{"formula": "La18OTe35", "sg": "Pm, #6", "xc": "DFT-r2SCAN", "magnetic moment per atom [μB per atom]": 0.00}